compound & symmetry & functional & result \\
\hline
Ca$_{3}$Ir$_{4}$In$_{7}$ & No. 12 & DFT (r2SCAN) & average Ca Bader charge 1.41 e; average Ir Bader charge -1.52 e; average In Bader charge 0.26 e \\
MgAg$_{5}$Zn$_{6}$ & No. 71 & DFT (r2SCAN) & per-atom electron population of the occupied Ag(4d) states 9.9; occupied Ag 4d band center relative to the Fermi level -5.49 eV; per-atom electron population of the occupied Zn(3d) states 10; occupied Zn 3d band center relative to the Fermi level -7.89 eV \\